Simulation summary

an O dangling bond (backed by one Si) with added H near the interface of amorphous SiO2 on monolayer MoS2, 0.5 Å into the amorphous SiO2 from interface 1 / HISS (remark: one site in one model; includes a wider rearrangement of the stack; a lower structure may be missing; the same calculation in HSE06 missed its lab check) / energy gain on capture of a free H atom (positive if bound) without change of the charge state 0 5.25 eV / E_bind (free H atom reference, >0 = bound), EF = E_VBM of single-layer MoS2 3.93 eV / binding energy of H relative to the free atom (positive = bound), Fermi energy at the gap centre of monolayer MoS2 5.00 eV
O vacancy with added H near the amorphous HfO2/amorphous SiO2 interface, 2.0 Å into the a-HfO2 from interface 1 / HISS (remark: one site in one model; includes a wider rearrangement of the stack; not checked against measurements) / energy gain on capture of a free H atom (positive if bound) without change of the charge state -1 2.78 eV / energy gain on capture of a free H atom (positive if bound) without change of the charge state -2 2.58 eV / hydrogen binding energy (positive when bound, relative to the free atom) for EF at the bottom of the conduction band of amorphous HfO2 3.31 eV
substitutional Cu on an Ga site with added H near the amorphous SiO2/amorphous InGaZnO4 interface, 2.8 Å into the a-InGaZnO4 from interface 1 / r2SCAN (remark: one site in one model; not checked against measurements) / energy gain on capture of a free H atom (positive if bound) without change of the charge state +1 4.62 eV / energy gain on capture of a free H atom (positive if bound) without change of the charge state 0 4.32 eV / dissociation energy for release of a free H atom, EF = E_VBM of a-InGaZnO4 4.62 eV
N on O's site with added H near the interface of amorphous Al2O3 on amorphous InGaZnO4, 2.5 Å into the amorphous InGaZnO4 from interface 1 / HISS (remark: one site in one model; includes a wider rearrangement of the stack; the passivant doesn't stay bonded at the defect; not checked against measurements) / energy gain on capture of a free H atom (positive if bound) without change of the charge state +5 3.39 eV
As vacancy with added H near the interface of Al2O3 on GaAs(001) terminated by Ga, 1.7 Å below interface 1 on the GaAs side, top Al2O3/cation-terminated GaAs(001) interface / HISS (remark: one site in one model; the defect moves or rebonds away from this site; includes a wider rearrangement of the stack; its depth differs with its charge; not checked against measurements) / energy gain on capture of a free H atom (positive if bound) without change of the charge state -2 3.24 eV
Mg on Ga's site with added H near the interface of Al2O3 on GaN(0001), at a depth of 0.6 Å in GaN, measured from interface 1 between its Ga face (0001) and Al2O3 / r2SCAN (remark: one site in one model; not checked against measurements) / hydrogen binding energy referenced to the free atom (Fermi energy at the GaN valence-band maximum, positive if favourable) 4.04 eV / binding energy relative to an isolated H atom with the Fermi level at midgap of GaN (positive = bound) 2.86 eV / energy released on binding a free H atom with the Fermi level at the bottom of the GaN conduction band 1.67 eV
V_N–H pair near the SiO2/GaN heterointerface on the polar faces, at a depth of 5.9 Å in GaN, measured from interface 2 between its N face (000-1) and SiO2 / HSE06 (remark: one site in one model; the passivant doesn't stay bonded at the defect; not checked against measurements) / energy gain on capture of a free H atom (positive if bound) without change of the charge state +2 3.32 eV / binding energy relative to an isolated H atom with the Fermi level at midgap of GaN (positive = bound) 2.11 eV
substitutional N on an O site with added H near the amorphous HfO2/amorphous In3GaZn2O8 interface, 2.6 Å into the a-In3GaZn2O8 from interface 1 / r2SCAN (remark: one site in one model; includes a wider rearrangement of the stack; not checked against measurements) / energy gain on capture of a free H atom (positive if bound) without change of the charge state +2 4.21 eV
substitutional N on an O site with added H near the amorphous HfO2/amorphous In2O3 interface, 2.3 Å into the a-In2O3 from interface 1 / HISS (remark: one site in one model; includes a wider rearrangement of the stack; the passivant doesn't stay bonded at the defect; not checked against measurements) / energy gain on capture of a free H atom (positive if bound) without change of the charge state +4 2.74 eV / energy gain on capture of a free H atom (positive if bound) without change of the charge state +3 3.78 eV
C on O's site with added H near the interface of amorphous SiO2 on β-Ga2O3(-201), β-Ga2O3, d = 3.2 Å from interface 1 / HISS (remark: one site in one model; not checked against measurements) / energy gain on capture of a free H atom (positive if bound) without change of the charge state +1 3.70 eV / energy gain on capture of a free H atom (positive if bound) without change of the charge state 0 3.32 eV
near-interface Si vacancy with added H at HfO2 on Si(001), top interface HfO2/Si(001), no. 1, 3.1 Å on the Si side / r2SCAN (remark: one site in one model; includes a wider rearrangement of the stack; its rebonding leaves an atom further out short of a bond; the passivant doesn't stay bonded at the defect; its depth differs with its charge; not checked against measurements) / E_bind (isolated H atom reference, EF = E_VBM(Si), > 0 if bound) 3.04 eV
oxygen-vacancy–hydrogen complex near the interface of o-Hf0.5Zr0.5O2(100) grown on a-SiO2, 5.7 Å into the a-SiO2 from interface 1 / HISS (remark: one site in one model; includes a wider rearrangement of the stack; not checked against measurements) / energy gain on capture of a free H atom (positive if bound) without change of the charge state +1 3.06 eV / binding energy (positive if bound) relative to a free H atom (Fermi level at mid-gap of orthorhombic Hf0.5Zr0.5O2) 2.32 eV
Al on Si's site with added H near the interface of nitrided SiO2 on 4H-SiC(11-20), 2.1 Å from interface 1, 4H-SiC side / HSE06 (remark: one site in one model; the passivant doesn't stay bonded at the defect; its depth differs with its charge; not checked against measurements) / energy gain on capture of a free H atom (positive if bound) without change of the charge state -1 -0.34 eV
O vacancy with added H near the amorphous Al2O3/amorphous SiO2 interface, 1.7 Å into the a-SiO2 from interface 1 / r2SCAN (remark: one site in one model; not checked against measurements) / energy gain on capture of a free H atom (positive if bound) without change of the charge state +1 4.18 eV / energy gain on capture of a free H atom (positive if bound) without change of the charge state 0 0.74 eV / binding energy of H relative to a free H atom (positive if bound), Fermi level at midgap of amorphous Al2O3 3.49 eV / hydrogen binding energy (positive when bound, relative to the free atom) for EF at the bottom of the conduction band of amorphous Al2O3 2.04 eV